First-principles data

compound, space group, case, functional, remark, theoretical widest gap near the Fermi level [eV]
Ga₂AlPAs₂, No. 156, "neutral Ga_As (next to 4 Ga), 24-atom supercell", PBEsol, doubtful, 0.253